Simulation summary

compound  space group  case  method  remark  workfunction [eV]
MgVCo2(1 1 0)  P4/mmm  film thickness 8.1 Å  DFT-PBEsol  -  4.45
BaSr8Ca4(1 0 0)  I4/m  film thickness 14.8 Å  DFT-PBEsol  -  2.59
CaYPt4Sn2(11-20)  P-6m2  film thickness 4.5 Å  rev-vdW-DF2  -  3.90
ZrPd2Al5  -  film with its surfaces parallel to the (100) planes, film thickness ~10 Å, plane indexed on the ordered lattice  HISS  -  4.56
AgInBi(1 1 0)  F-43m  film thickness 9.6 Å  r2SCAN+SOC  -  4.08
Ti4N5  I4/m  (100) surface, 6.6 Å film  DFT-PBEsol  -  3.29
LaYS2(11-20)  R-3m  film thickness 7.9 Å  BLYP  -  1.74
Sr2CaAg3  P-3m1  (11-20) surface, 8.0 Å film  SOGGA  -  2.67
ZrAuGa(0 0 1)  Pnma  film thickness 11.8 Å  WC  -  4.05
Mg2Zn2Al(1 0 0)  P4/mbm  film thickness 6.6 Å  N12  -  3.48
MoIr  -  film with its surfaces parallel to the (110) planes, ~10 Å thick ({100} of the parent cubic lattice), outermost Ir replaced by Co  DFT-PBEsol  -  4.30
TiRh2Al  I4/mmm  (100) surface, 6.2 Å film  DFT-PBEsol  -  4.52
La3B2N4(1 0 0)  Immm  film thickness 7.2 Å  DFT-PBEsol  -  2.75
Y5Ir4In(1 1 0)  P4/mmm  film thickness 9.4 Å  rev-vdW-DF2  -  3.83
Pd3Cu7(1 0 0)  C2/m  film thickness 12.9 Å  DFT-PBEsol  -  4.58
uranium monosilicide(0 1 0)  Pnma  film thickness 7.0 Å  DFT (r2SCAN)  doubtful  3.98
Mg2LaZn4  I4/mmm  (100) surface, 3.5 Å film  r2SCAN+SOC  -  3.92
Ba3Mg4La(1 1 0)  P4/mmm  film thickness 5.9 Å  r2SCAN+D3(BJ)-ATM  -  2.64
MoNiB2  -  film with its surfaces parallel to the (001) planes, film thickness ~13 Å, plane indexed on the ordered lattice  DFT-PBEsol  -  4.66
IrPt2  -  film with its surfaces parallel to the (10-10) planes, ~12 Å thick ({211} of the parent cubic lattice), outermost Pt replaced by Ni  DFT (r2SCAN)  doubtful  5.05
dihafnium selenide(0001)  P63/mmc  film thickness 12.2 Å  MGGAC  -  4.22
VMo3Ga2C2(11-20)  P3m1  film thickness 7.5 Å  hybrid DFT (HSE06)  -  3.88
PdAu6In2(0 0 1)  C2/m  film thickness 8.0 Å  TM  -  4.95
Ti2VCN2(1 1 0)  I4/mmm  film thickness 8.3 Å  DFT-PBEsol  -  3.40
filled beta-Mn-type Mo3Pt2N(0 0 1)  -  film thickness 3.4 Å  HISS  -  4.60
Ta3W2Mo3  Immm  (100) surface, 8.0 Å film  hybrid DFT (HSE06)  -  4.07
TaMo4Se10  P1  nanosheet, 1 layer thick  rVV10  -  5.52
ZrIn2  -  film with its surfaces parallel to the (001) planes, slab thickness of about 14 Å  HISS  -  3.90
Y6MoSb2(10-10)  P-62m  film thickness 7.0 Å  DFT (r2SCAN)  -  2.97
Zn7Al(1 0 0)  I4/mmm  film thickness 7.7 Å  r2SCAN+D3(BJ)  -  4.52
Mg3Zn2Sn(1 1 0)  P4/mmm  film thickness 4.7 Å  hybrid DFT (HSE06)  doubtful  3.79
PdNiAu6(1 0 0)  I4/mmm  film thickness 6.0 Å  HISS  doubtful  5.03